Calculated properties

r2SCAN+rVV10 run on AlN(10-10), with one OH on each top Al and one H on each top N, after adsorbing 6.5 HCl per nm², simulation cell with a 0.93 nm² cross-section parallel to the surface (remark: a rebuilt layer, which a real surface needn't reach; from a provisional projection; the starting surface has a lower form) finished: avg. ICOHP (Al–N back bonds, intact), before modification, surface Al binding 1 added Cl = -5.44 eV, final-state average ICOHP of the unbroken back bonds to N of surface Al atoms having 1 added Cl neighbours = -5.41 eV
r2SCAN+rVV10 run on a rearranged form of amorphous Si3N4 with NH2 and NH, after replacing 0.9 NH2 per nm² by Br, 1.16 nm² cell (remark: from a provisional projection; one patch of a glass that a learned potential made) finished: avg. ICOHP (Si–N back bonds, intact), before modification, surface Si binding 1 added Br = -7.95 eV, final-state average ICOHP of the unbroken back bonds to N of surface Si atoms having 1 added Br neighbours = -8.15 eV